Crystal & Space group & Case & Theory & Remark & Result \\
\hline
alpha-germanium nitride & - & point defect C_N (site 4 of 4), on 1 of 16 sublattice sites & GGA-PBE & - & calculated widest DOS gap near the Fermi level E_F 0.989 eV; calculated electronic gap between occupied and empty levels 0.989 eV \\
orthorhombic Sc₇AlN₈ & Cmmm & point defect V_Sc× (site 1 of 3), supercell of 32 atoms & LDA & - & average nearest-neighbor outward relaxation at the defect site 0.100 angstrom; largest displacement of a host atom 0.145 angstrom \\
barium orthostannate (Ba₂SnO₄) & - & film, in (001) orientation,, thickness ≈ 13 Å & HSE & - & calculated E_g 3.69 eV \\
Mo3Ag2 & C2/m & (100) surface, 6.8 Å film & LDA & - & workfunction 4.67 eV \\
monoclinic Sc₂Ta₂Al₃GaSi₄ & C2 & - & GGA-PBEsol & doubtful: it includes the strain energy of another functional's geometry & formation energy from the elements -0.33 eV per atom \\
cubic actinium dihydride (AcH₂) & Fm-3m & (111) surface plane, 10.1-Å-thick slab & GGA-PBEsol & - & calculated E_g 0.00 eV \\
Al2InGaO6 & R3 & - & LDA & - & mixing energy relative to AlGaO₃ and AlInO₃ in the R3c structure 15.70 meV per atom \\
Hg3SeTe2 & I-4m2 & As substituting for Se, 1 in 5 & GGA-PBEsol & doubtful & total spin magnetic moment of the cell 0.410 μB; max. atomic spin moment m_s 0.046 μB \\